Computed values

We ran TPSS on Hf2SiGeO8 (I-4m2, No. 119) and found that its directionally averaged hole effective mass (harmonic mean) is 2.837 m_0 and its median photon energy of the optical transitions is 9.285 eV.
When AuPbTeF (P4/nmm) is calculated with SevenNet-l3i5 (machine-learned potential), the mean atomic volume is 23.0 Å³/atom.
When Ga2CuMn (P4/mmm, No. 123) is calculated with MS2, the heat of formation is -0.15 eV/atom.
We ran HSEsol on Cr3GaC2 (P63/mmc) (+0.5% uniaxial strain along [11-20]) and found that its net magnetic moment μ is 1.03 μ_B/atom.
When CH4 (I-43m) (at 1 GPa) is calculated with rVV10 (remark: doubtful: two programs disagree under rVV10), the mean atomic volume is 7.9 Å³/atom.
We ran rev-vdW-DF2 on Ta3HfSi2Ge2 (Pm, No. 6) and found that its heat of formation is -0.31 eV/atom.
When Au4In (Imma) (on the lattice of Pt4In) is calculated with HSE06, the calculated VBM–CBM gap is 0.00 eV.
When ordered AlP0.25As0.75 (Amm2, No. 38) is calculated with PET-OMAD-S (machine-learned potential), the Hill shear modulus is 37.20 GPa, the Hill-averaged Young's modulus is 94.98 GPa, the ν_VRH is 0.277, the Vickers hardness HV from an empirical formula is 5.617 GPa, the aggregate compressional wave velocity VP is 5.960 km/s and the transverse sound velocity vt of the polycrystalline aggregate is 3.311 km/s.
We ran HISS on GaB2NP2 (P3m1, No. 156) and found that its calculated direct band gap is 2.574 eV, its directionally averaged hole effective mass (harmonic mean) is 0.360 m_0, its Hill shear modulus is 154.0 GPa, its Hill-averaged Young's modulus is 361.9 GPa, its C11 is 416.9 GPa and its C12 is 74.58 GPa.
We ran r2SCAN+SOC on CdZr2C (P63/mmc, No. 194) and found that its mean atomic volume is 18.4 Å³/atom.
When lead sulphide (PbS) (Cmcm, No. 63) is calculated with r2SCAN+rVV10, the calculated VBM–CBM gap is 1.33 eV. Experiment gives PbS (Fm-3m) a band gap of 0.42 eV (300 K).
We ran AM05 on In3B2SbAs4 (Imm2) (-3.6% uniaxial strain along [100]) and found that its calculated VBM–CBM gap is 0.00 eV.